LDA predicts that P incorporated on the Sn sublattice (site 2 of 4) in ordered Sn₀.₄Ge₀.₂Si₀.₄ [P1, #1] (1 of 12 replaced) (remark: doubtful: it includes the strain energy of another functional's geometry) has a substitution energy E_sub of 0.27 eV. HSE predicts that the (110) facet of Ta₂SnO₆ [C2/m, #12] (slab thickness = 10.6 Å) has an ionization potential of 7.83 eV. r2SCAN+D3(BJ)-ATM predicts that ScCu₄P₂ [P4₂/mnm, #136] has an electronic density of states near the Fermi level (within about 0.4 eV) of 0.246 states/eV per atom. EAM (force field) gives Pd2Ni5 [R-3m] a c44 of 49.26 GPa and a Voigt-Reuss-Hill Poisson ratio ν_VRH of 0.330. r2SCAN+D3(BJ) gives 2H-WS₂ [P6₃/mmc, #194] an electron effective mass m* of 0.53 m_e. vdW-DF predicts that the (100) facet of Ir₃Zn [I4/mmm, #139] (slab thickness = 9.6 Å) (remark: doubtful: it includes the strain energy of another functional's geometry) has a specific surface energy of 2.47 J/m². HSE predicts that ordered In₀.₅Al₀.₅Se₀.₇₅S₀.₂₅ [Cm, #8] has a computed band-gap energy of 0.00 eV. optPBE-vdW gives As incorporated on the S sublattice in UOS [P4/nmm, #129] (1 of 8 replaced) (remark: doubtful) an electronic density of states near the Fermi level (within about 0.4 eV) of 1.688 states/eV per atom and a spin polarisation of the electronic states near the Fermi level of 90.35 %. GGA-PBEsol predicts that the (101) facet of ThCuPO [P4/nmm, #129] (slab thickness = 10.5 Å) has an electronic density of states near the Fermi level (within about 0.2 eV) of 0.105 states/eV per atom. r²SCAN gives ordered LaGa₀.₅Al₀.₅Si₂ [Amm2, #38] (remark: doubtful: the k-mesh, or the interpolation on it, may be too coarse) a lattice parameter a of 4.484 angstrom, a b of 6.524 angstrom and a c-axis length of 11.18 angstrom. r²SCAN predicts that BaCuSn [P6₃/mmc, #194] has a lattice parameter a of 4.514 angstrom and a c-axis length of 10.26 angstrom. rVV10 predicts that a two-dimensional crystal of RhTeBr [P3m1, #156] (3 monolayers) (remark: doubtful) has an electron work function of 4.18 eV. EAM (force field) gives the (101̄1) facet of Ag₂CuAl₂ [R3̄m, #166] (slab thickness = 7.4 Å) a specific surface energy of 1.18 J/m². PET-OMat-S (machine-learned potential) gives Cd incorporated on the Au sublattice in CaPdAu [C2/m, #12] (1 of 12 replaced) a substitution energy E_sub of 0.51 eV. GGA-PBEsol predicts that the (110) facet of NbMnRuIr [F4̄3m, #216] (slab thickness = 8.7 Å) has an electron work function of 4.68 eV. LDA gives a two-dimensional crystal of TaTe₂ [R3m, #160] (1-layer slab) an electronic density of states near the Fermi level (within about 0.2 eV) of 0.963 states/eV per atom.